Simulation summary

[r²SCAN+U] MgMn6Nb4O18 [No. 143]: paramagnetic Curie–Weiss temperature = -123 K